First-principles data

compound  space group  system  theory  result
TaSnS4  P2/m  sheet, 1 layer  DFT-LDA  workfunction 5.8 eV
LaAlSi  I41md, No. 109  neutral antisite lanthanum on the aluminum sublattice, 30-atom cell, chemical potentials of the pure elements  r²SCAN  defect formation energy 2.5 eV